DFT results

Q: What does r2SCAN give for orthorhombic Y4NiGe8 in Pmm2, orthorhombic?
A: The imaginary part of the interband dielectric function at 0.5 eV is 61, the imaginary part of the interband dielectric function at 0.75 eV is 41, the imaginary part of the interband dielectric function at 1 eV is 26, the imaginary part of the interband dielectric function at 1.25 eV is 23, the imaginary part of the interband dielectric function at 1.5 eV is 20 and the imaginary part of the interband dielectric function at 2 eV is 17.

Task: estimate the r2SCAN result for tetragonal Sc5Ni2Ru in I4/mcm, tetragonal.
Answer: imaginary part of the interband dielectric function at 3 eV 18 and imaginary part of the interband dielectric function at 5 eV 6.6

Q: What does r2SCAN give for rhombohedral Mg3IrZn8 in R3m, rhombohedral?
A: The imaginary part of the interband dielectric function at 0.5 eV is 39, the imaginary part of the interband dielectric function at 0.75 eV is 39, the imaginary part of the interband dielectric function at 1 eV is 45, the imaginary part of the interband dielectric function at 1.25 eV is 43, the imaginary part of the interband dielectric function at 1.5 eV is 38 and the imaginary part of the interband dielectric function at 2 eV is 40.

Task: estimate the r2SCAN result for monoclinic La3Ga2Ge2 in C2/m, monoclinic.
Answer: imaginary part of the interband dielectric function at 3 eV 14 and imaginary part of the interband dielectric function at 5 eV 8.9

Q: What does r2SCAN give for orthorhombic Ti2ZnAl3 in Cmmm, orthorhombic?
A: The imaginary part of the interband dielectric function at 0.5 eV is 41, the imaginary part of the interband dielectric function at 0.75 eV is 36, the imaginary part of the interband dielectric function at 1 eV is 35, the imaginary part of the interband dielectric function at 1.25 eV is 29, the imaginary part of the interband dielectric function at 1.5 eV is 24 and the imaginary part of the interband dielectric function at 2 eV is 21.

Q: What does r2SCAN give for tetragonal Zr2Pt9Ge in P4/mmm, tetragonal?
A: The imaginary part of the interband dielectric function at 3 eV is 25 and the imaginary part of the interband dielectric function at 5 eV is 10.

Task: estimate the r2SCAN result for tetragonal LaSc2Pd3 in P4/mmm, tetragonal.
Answer: imaginary part of the interband dielectric function at 3 eV 7.2 and imaginary part of the interband dielectric function at 5 eV 11

Task: estimate the r2SCAN result for cubic CuZnSb in F-43m, cubic.
Answer: imaginary part of the interband dielectric function at 0.5 eV 8.1, imaginary part of the interband dielectric function at 0.75 eV 1.5, imaginary part of the interband dielectric function at 1 eV 10, imaginary part of the interband dielectric function at 1.25 eV 4.4, imaginary part of the interband dielectric function at 1.5 eV 11 and imaginary part of the interband dielectric function at 2 eV 21

Task: estimate the r2SCAN result for tetragonal La2CoCuC in P4/mmm, tetragonal.
Answer: imaginary part of the interband dielectric function at 0.5 eV 70, imaginary part of the interband dielectric function at 0.75 eV 26, imaginary part of the interband dielectric function at 1 eV 23, imaginary part of the interband dielectric function at 1.25 eV 24, imaginary part of the interband dielectric function at 1.5 eV 23 and imaginary part of the interband dielectric function at 2 eV 18

Q: What does r2SCAN give for rhombohedral LaRh2IrGa4 in R-3m, rhombohedral?
A: The imaginary part of the interband dielectric function at 0.5 eV is 25, the imaginary part of the interband dielectric function at 0.75 eV is 23, the imaginary part of the interband dielectric function at 1 eV is 35, the imaginary part of the interband dielectric function at 1.25 eV is 24, the imaginary part of the interband dielectric function at 1.5 eV is 18 and the imaginary part of the interband dielectric function at 2 eV is 14.

Q: What does r2SCAN+rVV10 give for orthorhombic Sn2TeSe3 in Pmn2_1, orthorhombic?
A: The imaginary part of the interband dielectric function at 3 eV is 6.9 and the imaginary part of the interband dielectric function at 5 eV is 14.

Q: What does r2SCAN give for tetragonal YRh2Sn in I4/mmm, tetragonal?
A: The imaginary part of the interband dielectric function at 3 eV is 15 and the imaginary part of the interband dielectric function at 5 eV is 11.

Task: estimate the r2SCAN result for tetragonal Rh3AgZn4 in P4/mmm, tetragonal.
Answer: imaginary part of the interband dielectric function at 3 eV 11 and imaginary part of the interband dielectric function at 5 eV 6.8

Task: estimate the r2SCAN result for Y4ScRh5 in P4/mmm.
Answer: imaginary part of the interband dielectric function at 0.5 eV 77, imaginary part of the interband dielectric function at 0.75 eV 42, imaginary part of the interband dielectric function at 1 eV 33, imaginary part of the interband dielectric function at 1.25 eV 20, imaginary part of the interband dielectric function at 1.5 eV 14 and imaginary part of the interband dielectric function at 2 eV 8.9

Q: What does r2SCAN give for triclinic Cu3ZnGe in P-1, triclinic?
A: The imaginary part of the interband dielectric function at 0.5 eV is 95, the imaginary part of the interband dielectric function at 0.75 eV is 85, the imaginary part of the interband dielectric function at 1 eV is 59, the imaginary part of the interband dielectric function at 1.25 eV is 43, the imaginary part of the interband dielectric function at 1.5 eV is 30 and the imaginary part of the interband dielectric function at 2 eV is 20.

Q: What does r2SCAN give for tetragonal BaRhAsF in P4/nmm, tetragonal?
A: The imaginary part of the interband dielectric function at 3 eV is 7.4 and the imaginary part of the interband dielectric function at 5 eV is 4.1.